We ran r2SCAN+rVV10 on a film of diyttrium carbide (0001) [R-3m] on SrAg₅(0001) [P6/mmm] and found that its W_sep is 2.12 J/m², its minimum interfacial distance is 2.88 Å and its work function of Y₂C minus that of SrAg₅ is -0.299 eV. When Er₃Si₅/gallium phosphide (001) is calculated with r2SCAN, the energy per unit interface area is -0.0406 J/m². When a film of molybdenum(111) [Im-3m] on Pt₂Si₃(0001) [P6₃/mmc] is calculated with r2SCAN+rVV10, the W_sep is 4.23 J/m², the minimum interfacial distance is 2.45 Å and the work function of Mo minus that of Pt₂Si₃ is -0.412 eV. We ran r2SCAN+rVV10 on vanadium(110) in contact with tantalum pentoxide (100) (remark: this method failed a lab check: a work of adhesion's change between two substrates) and found that its W_sep is 2.89 J/m², its metal–substrate work of adhesion Wa (not exceeding 2σ_metal) is 2.89 J/m² and its wetting angle is 90.6 °.